First-principles data

At the GGA-PBE level, potassium auride (KAu) (space group F-43m) shows a volumetric mass density of 3.54 g cm⁻³, an energy above the convex hull of competing phases of 152 meV per atom and an energy of cohesion of 2.10 eV atom⁻¹.

According to r2SCAN+rVV10, trirutile-type lithium hexafluorogermanate has a volumetric mass density of 3.73 g cm⁻³, an energy above the convex hull of competing phases of -78 meV per atom and an energy of cohesion of 4.41 eV atom⁻¹.

At the r²SCAN level, LaY4N5 (space group C2/m) shows a volumetric mass density of 6.06 g cm⁻³ and an energy of cohesion of 6.27 eV atom⁻¹.

At the r²SCAN level, YNiC2 (space group Amm2) shows a volumetric mass density of 5.88 g cm⁻³, an energy above the convex hull of competing phases of -67 meV per atom, an energy of cohesion of 6.44 eV atom⁻¹ and a total density of states (TDOS) at EF of 0.27 per eV per atom.

According to r²SCAN, RbMnBiTe (space group I4/mmm) has a volumetric mass density of 5.69 g cm⁻³, an energy above the convex hull of competing phases of 158 meV per atom, an energy of cohesion of 2.67 eV atom⁻¹ and a total density of states (TDOS) at EF of 0.40 per eV per atom.

According to r2SCAN+U, KNiCrF6 (space group Imma) has a volumetric mass density of 3.31 g cm⁻³ and an energy above the convex hull of competing phases of 19 meV per atom.

According to r²SCAN, Tl2FeSe2 (space group C2/m) has a volumetric mass density of 7.12 g cm⁻³, an energy above the convex hull of competing phases of 21 meV per atom and an energy of cohesion of 3.20 eV atom⁻¹.

According to GGA-PBE, Th2IrTe (space group P63/mmc) has a volumetric mass density of 11.00 g cm⁻³, an energy above the convex hull of competing phases of -91 meV per atom, an energy of cohesion of 6.72 eV atom⁻¹ and a total density of states (TDOS) at EF of 0.82 per eV per atom.